Computed values

We ran PBEsol on B2 MnRh and found that its heat of formation is -0.06 eV atom⁻¹.
When HfSnS2Se2 [Cm, #8] is calculated with LDA, the heat of formation is -0.97 eV atom⁻¹.